Calculated properties

When MoAl [No. 129] is calculated with GGA-PBE, the total magnetic moment per atom is 0.00 μB per atom.
We ran r²SCAN on LaIrAsO [No. 129] and found that its total magnetic moment per atom is 0.00 μB per atom.
We ran GGA-PBE on CeNb4Ru5 [No. 83] and found that its total magnetic moment per atom is 0.00 μB per atom.
When Sr2FeOsO6 [Fm-3m] is calculated with r²SCAN, the total magnetic moment per atom is 0.00 μB per atom.
When CsTl2F3 [P-3m1] is calculated with HSE, the total magnetic moment per atom is 0.00 μB per atom.
We ran r²SCAN on wurtzite-stannite Ag2HgGeS4 and found that its total magnetic moment per atom is 0.00 μB per atom.
When CuBe2AlSe4 [Cmc21] is calculated with HSE, the total magnetic moment per atom is 0.00 μB per atom.
When GaHCl2 [No. 2] is calculated with r²SCAN+rVV10, the total magnetic moment per atom is 0.00 μB per atom.
When cesium hexafluorotantalate(V) [No. 148] is calculated with HSE, the total magnetic moment per atom is 0.00 μB per atom.
When antiperovskite Sr3BiN is calculated with GGA-PBE, the total magnetic moment per atom is 0.00 μB per atom.
We ran r²SCAN on Ba2AuN [No. 194] and found that its total magnetic moment per atom is 0.00 μB per atom.
We ran r²SCAN on EuSiO3 [P212121] and found that its total magnetic moment per atom is 1.40 μB per atom.
We ran r²SCAN on Ho5Ni3Be [No. 12] (remark: 4f moments left out) and found that its total magnetic moment per atom is 0.00 μB per atom.
We ran r²SCAN+rVV10 on RbLuCl4 [Pbcn] and found that its total magnetic moment per atom is 0.00 μB per atom.
When ZrFe6Al6 [No. 71] is calculated with r²SCAN, the total magnetic moment per atom is 0.92 μB per atom.
We ran r²SCAN on K3LiIrO4 [C2/c] and found that its total magnetic moment per atom is 0.00 μB per atom.